First-principles data

When a Ga atom (bonded to 5 O; to 4 O without the defect; 3.97 Å from the defect) at an O vacancy (charge 0; the missing O was bonded to 3 Ga; nearest metals Ga at 1.6 Å, Ga at 1.7 Å, Ga at 2.3 Å, Ga at 3.2 Å and Ga at 3.3 Å) in amorphous Ga-Zn-O with Ga:Zn = 5:1 is calculated with r2SCAN (remark: such values missed their lab check; a learned potential made the glass; includes a lasting rearrangement of the glass), the quadrupole interaction constant C_Q of the ⁷¹Ga nucleus is -14.5 MHz and the EFG asymmetry parameter η is 0.37. We ran HSE06 on r2SCAN geometries on a Ga atom (bonded to 5 O; 3.08 Å from the defect) at interstitial H (charge -1; as H on metal; nearest metals Ga at 1.6 Å, Ga at 1.7 Å, Ga at 2.7 Å, Ga at 3.1 Å and Ga at 3.1 Å) in amorphous In-Ga-O with In:Ga = 1:5 (remark: such values missed their lab check; a learned potential made the glass; usually not the lowest form at this charge) and found that its quadrupole interaction constant C_Q of the ⁷¹Ga nucleus is -5.8 MHz.